Calculated properties

Q: What does PBEsol give for Si: silicon with 4 C added, structure aa2eb8?
A: The energy relative to the starting structure is 0.58 eV.